According to r²SCAN+rVV10, F2 adsorbed on bare C54-TiSi2(001) (coverage 0.64 per nm², reacted: split into 2 × F (on Ti), 1 F-F bond opened) (remark: the thin slab distorts; the surface is metastable, as it has a lower form) has a shortest bond from adsorbate F to surface Ti of 1.80 Å.